First-principles data

Q: What does r2SCAN+rVV10 give for a loss peak (mostly the N-H stretch of NH bonded to two Si) in the infrared difference spectrum (after less before, reacting groups only, field normal to the surface, 20 cm-1 line width) of the step N-H* + SiMe3(NMe2) → N-SiMe3* + HNMe2 on amorphous Si3N4 with 4.3 NH2 and 4.3 NH per nm² (1.2 nm² cell) (remark: such values missed their lab check in r2SCAN+rVV10; one small patch, and a learned potential made the glass; the product may have lower forms)?
A: The harm. freq. is 3555 1/cm.

Q: What does r2SCAN+rVV10 give for the band of the Al-O stretch of OH bonded to Al and Hf (mixed with the Hf-O stretch of OH bonded to Al and Hf; Hf-O stretch of OH bonded to Hf and Si; one mode per cell) at the reacting site after the step Hf-O-H* + AlMe3 → Hf-O-AlMe2* + CH4 (earlier: HfCl4 binds at O-H and loses Cl as HCl, then H2O replaces the grafted group's Cl with OH, releasing HCl (three times)) on α-cristobalite SiO$_2$(101) with a single-silanol density of 4.9 nm⁻² (1.6 nm² cell) (remark: such values missed their lab check in r2SCAN+rVV10; the product may have lower forms; less sure, as it couples to atoms that were held)?
A: The harm. freq. is 441 1/cm and the vibrational wavenumber in the harmonic approximation with hydrogen exchanged for deuterium is 412 1/cm.

Q: What does PBEsol give for the band of the C-C stretch of CH3 bonded to C (2 modes per cell) at the reacting site after the step O-H* + GaEt3 → O-GaEt2* + C2H6 on hydroxylated (-111)-oriented monoclinic HfO$_2$ surface with 2.3 × 10¹⁴ terminal and 2.3 × 10¹⁴ bridging OH per cm² (1.3 nm² cell) (remark: such values missed their lab check in r2SCAN+rVV10; the product may have lower forms)?
A: The harmonic freq. (intensity-weighted avg.) is 1020 1/cm.

Task: estimate the HSE06 at r2SCAN's lattice result for F on Te's site in zinc-blende CdTe (space group F-43m) (charge +1, C2v symmetry, local vibrational mode: the highest of 2, an asymmetric Cd-F-Cd stretch).
Answer: harmonic frequency calculated in the 64-atom host supercell with one k-point 323 1/cm

Task: estimate the HSE06 at r2SCAN's lattice result for a gallium–oxygen defect pair (Ga$_\text{As}$–O$_\text{As}$) in GaAs (charge +1, C1 symmetry, local vibrational mode: the highest of 2) (remark: the ground state's spin is unsure; the cell may be too small).
Answer: harmonic frequency calculated in the 64-atom host supercell with one k-point 463 1/cm

Task: estimate the PBEsol at r2SCAN's lattice result for a titanium–hydrogen defect pair (Ti$_\text{Mg}$–H$_\text{i}$) in MgO (charge 0, C3v symmetry, local vibrational mode: the 2nd highest of 2, 2-fold degenerate).
Answer: harm. freq. 1532 1/cm

Q: What does HSE06 at r2SCAN's lattice give for Si on Hf's site next to interstitial O in HfZrO4 (space group Pc) (polar orthorhombic phase, Hf and Zr in alternate (001) planes, charge +2, at a 4-fold site of O, C1 symmetry, local vibrational mode: the highest of 5, mainly a stretch of O-O) (remark: its lab check passed, but had no case like this)?
A: The harm. freq. is 1034 1/cm.

Q: What does r2SCAN+rVV10 give for a gain peak (mostly the up-and-down vibration of H bonded to three Mo) in the infrared difference spectrum (after less before, reacting groups only, field normal to the surface, 20 cm-1 line width) of the step H2O → OH* + H* (H2O dissociates at a bond to H) on pristine Mo(110) (1.1 nm² cell) (remark: such values missed their lab check in r2SCAN+rVV10; the product may have lower forms)?
A: The harm. freq. is 1269 1/cm.